Formula  Symmetry  System  Method  Remark  Result
AuCa4N2Sn  No. 38  (010) surface, 3.5-Å-thick slab  r²SCAN+SOC  doubtful: it includes the strain energy of another functional's geometry  surface energy per unit area 0.89 J/m2
ScTiCo2  -  (110) film, about 8 Å thick, with Lu for the outermost Sc  r2SCAN meta-GGA  -  electronic density of states near the Fermi level (within about 0.2 eV) 0.681 states/eV per atom
HgP2Sr2  No. 36  neutral missing Sr atom (9-fold site), 30-atom host supercell, chemical potentials taken from the elemental phases  PBEsol+D3  doubtful: it includes the strain energy of another functional's geometry  defect formation energy 5.15 eV
ordered Hf0.25Zr0.5Ti1.25N  No. 25  substitutional Nb impurity at the Ti site (site 4 of 4), site fraction 1/15  r²SCAN+SOC  -  substitution energy E_sub 0.57 eV